First-principles data

amorphous gallium zinc oxide with an atomic Ga:Zn ratio of 5:1, O atom (bonded to 2 Ga and 1 Zn; 2.45 Å from the defect) at an O vacancy holding one H (charge +1; as H on metal; the missing O was bonded to 2 Ga and 1 Zn; nearest metals Ga at 1.7 Å, Zn at 2.0 Å, Ga at 2.5 Å, Ga at 2.8 Å and Ga at 3.2 Å)
functional: LAK on r2SCAN geometries
remark: such values missed their lab check; a learned potential made the glass
quadrupole coupling C_Q of ¹⁷O: 6.20 MHz

amorphous indium gallium oxide with an atomic In:Ga ratio of 1:5, O atom (neighbours Ga at 1.82 Å (which has 4 O), Ga at 1.97 Å (4 O), In at 2.10 Å (5 O); 2.28 Å from the defect) at an O vacancy (charge +2; the missing O was bonded to 1 In and 2 Ga; nearest metals Ga at 2.2 Å, In at 2.3 Å, Ga at 2.7 Å, Ga at 2.9 Å and Ga at 3.3 Å)
functional: r²SCAN
remark: such values missed their lab check; a learned potential made the glass
quadrupole coupling C_Q of ¹⁷O: 7.09 MHz
field-gradient asymmetry η: 0.21

In-Ga-Zn oxide (amorphous, 1:4:1 metal atomic ratio), O atom (bonded to 2 Ga and 1 Zn; 3.79 Å from the defect) at an O vacancy (charge 0; the missing O was bonded to 3 Ga; nearest metals Ga at 1.2 Å, Ga at 1.7 Å, Ga at 3.0 Å, Zn at 3.1 Å and Ga at 3.5 Å)
functional: HSE06 on r2SCAN geometries
remark: such values missed their lab check; a learned potential made the glass
quadrupole coupling C_Q of ¹⁷O: 5.57 MHz

amorphous indium gallium oxide with an atomic In:Ga ratio of 1:2, O atom (bonded to 1 In and 2 Ga; 3.09 Å from the defect) at an O vacancy with two H 3.5 and 4.1 Å away (charge 0; as two H on metals; the missing O was bonded to 1 In and 2 Ga; the metals nearest to the vacant site are Ga at 2.0 Å, In at 2.0 Å, Ga at 2.3 Å, In at 3.0 Å and In at 3.5 Å)
functional: HSE06 on r2SCAN geometries
remark: such values missed their lab check; a learned potential made the glass
quadrupole coupling C_Q of ¹⁷O: 5.38 MHz

amorphous indium gallium oxide with an atomic In:Ga ratio of 2:1, O atom (bonded to 2 In and 2 Ga; 3.65 Å from the defect) at an O vacancy (charge 0; the missing O was bonded to 2 In and 1 Ga; nearest metals Ga at 1.6 Å, In at 2.0 Å, In at 2.6 Å, In at 3.1 Å and In at 3.4 Å)
functional: LAK on r2SCAN geometries
remark: such values missed their lab check; a learned potential made the glass
quadrupole coupling C_Q of ¹⁷O: -2.20 MHz

amorphous gallium zinc oxide with an atomic Ga:Zn ratio of 1:5, O atom (bonded to 1 Ga and 2 Zn; 3.24 Å from the defect) at an O vacancy holding one H (charge +1; as H on metal; the missing O was bonded to 1 Ga and 3 Zn; nearest metals Ga at 1.8 Å, Zn at 2.0 Å, Zn at 2.5 Å, Zn at 2.7 Å and Ga at 3.2 Å)
functional: LAK on r2SCAN geometries
remark: such values missed their lab check; a learned potential made the glass
quadrupole coupling C_Q of ¹⁷O: 5.43 MHz

In-Ga-Zn oxide (amorphous, 2:3:1 metal atomic ratio), O atom (bonded to 2 Ga and 1 Zn; 3.47 Å from the defect) at an O vacancy holding one H (charge -1; as H on metal; the missing O was bonded to 1 In, 2 Ga and 1 Zn; nearest metals Zn at 1.6 Å, Ga at 2.0 Å, Ga at 2.1 Å, In at 2.5 Å and Ga at 2.9 Å)
functional: LAK on r2SCAN geometries
remark: such values missed their lab check; a learned potential made the glass; it may ionize in a larger cell; metals trap two of the electrons, and in HSE06 such forms are almost never as stable as charge +1
quadrupole coupling C_Q of ¹⁷O: 4.34 MHz